First-principles data

Calculations on the reaction NiCp2 → Ni(C5H5)* + C5H5* (NiCp2 = bis(cyclopentadienyl)nickel) at a full inhibitor layer of butanethiol (bound by BuSH → C4H9S* + ½ H2; 5.6 per nm²), less one molecule per cell, on clean TiN (100) facet (1.78 nm² cell, gas at 10 Pa) with transition-state theory on rev-vdW-DF2//r2SCAN+rVV10 (remark: not checked against measurements; from a constrained structure, not a true saddle; the final products' energy is unknown; the inhibitors move aside, over an unknown barrier; the reference layer relaxed to a lower form; with estimated vibrations) yield a log10 of the site-normalized net reaction rate in s⁻¹ at 150 °C, with competing channels neglected of -47.6, a log10 of the site-normalized net reaction rate in s⁻¹ at 250 °C, with competing channels neglected of -38.5 and a log10 of the site-normalized net reaction rate in s⁻¹ at 350 °C, with competing channels neglected of -32.2. Calculations on the reaction N-H* + Hf(MeCp)2Me(OMe) → N-Hf(MeCp)2Me* + MeOH (Hf(MeCp)2Me(OMe) = methoxo(methyl)bis(methylcyclopentadienyl)hafnium) on Si(100)-(2×1):NH₂,H (one pair per dimer, NH₂ confined to one side of the dimer row) (1.18 nm² cell, gas at 10 Pa) with transition-state theory on optB88-vdW//r2SCAN+rVV10 (remark: r2SCAN+rVV10 missed its lab check on sticking probabilities; a lower path may exist; crowded by its periodic images; with estimated vibrations) yield a log10 of the site-normalized net reaction rate in s⁻¹ at 150 °C, with competing channels neglected of -5.7, a log10 of the site-normalized net reaction rate in s⁻¹ at 250 °C, with competing channels neglected of -5.4, a log10 of the site-normalized net reaction rate in s⁻¹ at 350 °C, with competing channels neglected of -5.2 and a log10 of the site-normalized net reaction rate in s⁻¹ at 450 °C, with competing channels neglected of -5.0. Calculations on the reaction O-H* + RuO4 → O-RuO3(OH)* on amorphous InGaZnO4 with 6.9 OH per nm² (1.16 nm² cell, gas at 10 Pa) with transition-state theory on optB88-vdW//r2SCAN+rVV10 (remark: r2SCAN+rVV10 missed its lab check on sticking probabilities; its electronic state is in doubt; one patch of a glass that a learned potential made; the product can fall back, so it assumes a further step that takes 1 s; the slab has a lower form; with estimated vibrations) yield a log10 of the site-normalized net reaction rate in s⁻¹ at 150 °C, with competing channels neglected of -13.1, a log10 of the site-normalized net reaction rate in s⁻¹ at 250 °C, with competing channels neglected of -13.1, a log10 of the site-normalized net reaction rate in s⁻¹ at 350 °C, with competing channels neglected of -13.0 and a log10 of the site-normalized net reaction rate in s⁻¹ at 450 °C, with competing channels neglected of -12.9. Calculations on the reaction Ru(C6H6)(chd·H)* + H2 → Ru(chd·H)(H2)* + C6H6 (with the co-reactant's H-H bond parted) on product state of O-H* + Ru(C₆H₆)(chd) → O-Ru(C₆H₆)(chd·H)* on a-Al₂O₃ at 7.2 OH nm⁻² (1.11 nm² cell, gas at 10 Pa) with transition-state theory on ωB97M-V//r2SCAN+rVV10 (remark: not checked against measurements; a higher saddle may lie on the way; a lower path may exist; one patch of a glass that a learned potential made; the slab has a lower form; with estimated vibrations) yield a log10 of the site-normalized net reaction rate in s⁻¹ at 150 °C, with competing channels neglected of -8.4, a log10 of the site-normalized net reaction rate in s⁻¹ at 250 °C, with competing channels neglected of -6.0, a log10 of the site-normalized net reaction rate in s⁻¹ at 350 °C, with competing channels neglected of -4.4 and a log10 of the site-normalized net reaction rate in s⁻¹ at 450 °C, with competing channels neglected of -3.3. With transition-state theory on optB88-vdW//r2SCAN+rVV10, we obtain for the reaction Ru(EtCp)2 → C14H17Ru* + H* (by C-H scission; Ru(EtCp)2 = bis(ethylcyclopentadienyl)ruthenium) at a full inhibitor layer of phenylphosphonic acid (bound by PhPO3H2 → PC6H6O3* + ½ H2; 1.9 per nm²) on bare Ru(0001) surface (1.57 nm² cell, gas at 10 Pa) (remark: not checked against measurements; assumes that the H is carried off; with estimated vibrations) a log10 of the site-normalized net reaction rate in s⁻¹ at 150 °C, with competing channels neglected of -8.6, a log10 of the site-normalized net reaction rate in s⁻¹ at 250 °C, with competing channels neglected of -7.1 and a log10 of the site-normalized net reaction rate in s⁻¹ at 350 °C, with competing channels neglected of -6.2. With transition-state theory on optB88-vdW//r2SCAN+rVV10, we obtain for the reaction [C4H9S]* + HfCp(OMe)3 → OMe* + [C4H9S]Hf(C5H5)(OMe)2 (HfCp(OMe)3 = (cyclopentadienyl)trimethoxohafnium) at a full inhibitor layer of butanethiol (bound by BuSH → C4H9S* + ½ H2; 6.1 per nm²), less one molecule per cell, on bare Cu(111) surface (1.48 nm² cell, gas at 10 Pa) (remark: not checked against measurements; from a constrained structure, not a true saddle; with estimated vibrations) a log10 of the site-normalized net reaction rate in s⁻¹ at 150 °C, with competing channels neglected of -32.8, a log10 of the site-normalized net reaction rate in s⁻¹ at 250 °C, with competing channels neglected of -27.3 and a log10 of the site-normalized net reaction rate in s⁻¹ at 350 °C, with competing channels neglected of -23.5. With transition-state theory on optB88-vdW//r2SCAN+rVV10, we obtain for the reaction MoO2Cl2 → MoO2Cl* + Cl* at a full inhibitor layer of acetylacetone (enol) (bound by Hacac + OH* → C5H7O2* + H2O; 3.3 per nm²), less one molecule per cell, on amorphous HfO₂ with 6.7 OH per 100 Å² of surface (1.19 nm² cell, gas at 10 Pa) (remark: not checked against measurements; from a constrained structure, not a true saddle; one patch of a glass that a learned potential made; the inhibitors move aside, over an unknown barrier; the product can fall back, so it assumes a further step that takes 1 s; the top may be a constrained point on the way into the layer; the top of the way in, as none of the reaction's own was located; with estimated vibrations) a log10 of the site-normalized net reaction rate in s⁻¹ at 250 °C, with competing channels neglected of -2.9. Calculations on the reaction N-H* + Ru(EtCp)2 → N-Ru(EtCp)* + EtCpH (Ru(EtCp)2 = bis(ethylcyclopentadienyl)ruthenium) at a full inhibitor layer of (3-aminopropyl)triethoxysilane (bound by APTES → SiC9H22NO3* + H*; 1.7 per nm²) on amorphous Si3N4 with 4.3 NH2 and 4.3 NH per nm² (1.16 nm² cell, gas at 10 Pa) with transition-state theory on rev-vdW-DF2//r2SCAN+rVV10 (remark: not checked against measurements; an unconfirmed saddle; its edge-sharing tetrahedra may be unusually reactive; one patch of a glass that a learned potential made; the reference layer relaxed to a lower form; the separated products may be too high; the slab has a lower form; with estimated vibrations) yield a log10 of the site-normalized net reaction rate in s⁻¹ at 150 °C, with competing channels neglected of -24.4, a log10 of the site-normalized net reaction rate in s⁻¹ at 250 °C, with competing channels neglected of -20.1 and a log10 of the site-normalized net reaction rate in s⁻¹ at 350 °C, with competing channels neglected of -17.0.